rev-vdW-DF2 gives an ordered monolayer of the alcohol C12H26O (R-OH → RO* + H*, R = dodecyl, H* on a surface anion) on bare tetragonal SrTiO3(001), SrO-ended (remark: not checked against measurements; a small difference, which magnifies errors) a differential reaction energy per molecule from 3.30 to 4.95 molecules/nm² (negative = favorable) of -2.1 eV.

HSE06 predicts that the Ga_In–Mg_In pair in bixbyite indium(III) oxide (charge 0, spin 1/2, on the In site with 6 O at a mean 2.18 Å and the In site with 6 O at a mean 2.19 Å, about C1 symmetry, nucleus: O with 1 Ga at 2.15 Å, 1 Mg at 2.15 Å and 1 In at 2.33 Å, with the most spin) (remark: a lower, rearranged state exists) has an integrated p spin density inside the atomic PAW sphere of 0.629 electrons.

r2SCAN with HSE06 band edges gives I on S's site in zinc-blende CdS (F-43m) (with the pure elements as reservoirs) (remark: not converged with the cell's size; not checked against measurements) a defect formation enthalpy with the Fermi energy at midgap of 0.17 eV and an equilibrium charge state for a mid-gap Fermi level of 1 e.

r2SCAN molecular dynamics gives a struck Te lattice atom in antimony(III) telluride (tetradymite structure, PKA bonded to 6 Sb, 140-atom supercell at 0 K, r2SCAN+rVV10 lattice constants, recoil direction [0.61 -1 0.39 -0.08], 37° off the nearest bond direction, impact parameter 1.6 Å to the Te atom 4.0 Å ahead, single trajectory at a PKA energy of 20.6 eV) a PKA kinetic energy at t = 7.03 fs of 20.27 eV, a PKA kinetic energy at t = 11.11 fs of 19.76 eV, a PKA kinetic energy at t = 17.35 fs of 18.39 eV, a PKA kinetic energy at t = 23.87 fs of 16.20 eV, a PKA kinetic energy at t = 35.93 fs of 12.06 eV and a PKA kinetic energy at t = 52.87 fs of 8.45 eV.

HSE06 predicts that an Au_Mo center in 2H-molybdenum diselenide has a d_NN(Au–Se) at q = +1 of 2.46 Å, an Au displacement from the ideal lattice site, charge state +1 of 0.57 Å, a d_NN(Au–Se) at q = 0 of 2.46 Å, an Au displacement from the ideal lattice site, charge state 0 of 0.60 Å, a d_NN(Au–Se) at q = -1 of 2.45 Å and an Au displacement from the ideal lattice site, charge state -1 of 0.58 Å.

PW6B95-D3(BJ)//ωB97X-D3(BJ) predicts that the reactant complex of the gas-phase protolysis Hf(N(CH3)2)4 + (CH3)3CNH2 → Hf((CH3)3CNH)(N(CH3)2)3 + HN(CH3)2 (2S+1 = 1) (remark: not checked against measurements) has a ΔH(298 K) relative to separated reactants of -54.6 kJ/mol.

rev-vdW-DF2 gives the band of the skeletal bend at C bonded to three C and Pt (the higher in wavenumber of 2 such; 2 modes per cell) at the reacting site after the step Pt(MeCp)Me3 → C9H15Pt* + H* (Pt(MeCp)Me3 dissociates at a C-H bond of the ring's methyl) on Ir(111) surface with a (2×2) overlayer of O in fcc hollows at 0.25 ML coverage (A_cell = 1.0 nm²) (remark: not checked against measurements; the product may have lower forms) an integrated IR absorption intensity per cell, polarised along the surface normal of 4.6 km/mol.

LDA gives wurtzite BeO with Zn on 41.7% of the cation sites (stress-free, one quasi-random Be28Zn20O48 cell, uniform polarization reversal through the layered hexagonal structure) a c-axis spontaneous polarization, half the polarization change on switching of 108.9 μC/cm².

rev-vdW-DF2 gives the reaction CH3CH2OH* → CH3CHOH* + H* on Mo(110) precovered with 2.3 acac per nm² (1.75 nm² cell, acac: acetylacetonate) (remark: this method missed its lab check on clean surfaces' barriers; the layer has a lower arrangement that the search missed; the clean surface's cell may differ in width) a change in apparent activation energy relative to the clean surface, both measured from the gas phase of 0.40 eV.

r2SCAN ΔSCF on r2SCAN+rVV10 geometries gives a C atom (in C2H6Ga; bonded to 3 H and Ga; one of 2 alike) of reacted GaMe3 (split into C2H6Ga (on O) and C2H6 (with CH3 from the slab, with no bond to the surface)) on (101) surface of α-cristobalite SiO₂ with OCH₃ at a coverage of 4.9 nm⁻² (at a coverage of 0.61/nm²) (remark: not checked against measurements; other products may be lower) a C 1s core-electron binding energy shift (ΔCEBE) from C attached to 3 H and one Ga in gaseous Me3Ga of -1.32 eV, an initial-state component of the C 1s core-level binding energy shift, referenced to C bonded to 3 H and Ga in isolated gas-phase GaMe3 of -0.48 eV and a final-state relaxation contribution to the C 1s BE shift with respect to the C atom bonded to 3 H and Ga in the gas-phase TMG molecule of -0.84 eV.

LDA predicts that zinc and tungsten co-doped tetragonal-phase ZrO₂ (P42/nmc), at 6.25% and 6.25% of cation sites, respectively (σ = 0, single SQS configuration, Zr₂₈Zn₂W₂O₆₄) (remark: the same calculation in r2SCAN+rVV10 missed its lab check) has a mean strain-clamped static permittivity, electronic plus ionic of 44.8, an ε_min^S (static, smallest principal value) of 20.8, an intermediate principal clamped static permittivity ε^S of 48.7 and a maximum principal value of the clamped static dielectric tensor (constant strain) of 65.0.

transition-state theory on rev-vdW-DF2//r2SCAN+rVV10 predicts that the reaction O-In(acac)2* + H2O → O-In(OH)(acac)* + Hacac (co-reactant's ligand exchange; following O-H* + In(acac)3 → O-In(acac)2* + Hacac; the grafted In is bonded to one O and one OH of the surface) on hydroxylated wurtzite ZnO(0001) (5.6 bridging OH nm⁻²) (lateral cell area of 1.08 nm²) (remark: r2SCAN+rVV10 missed its lab check on barriers; a lower path may exist; the polar slab has an unscreened field; the products lie above the transition state) has a log10 of the rate constant in s⁻¹ from an intermediate at 400 °C of 7.0.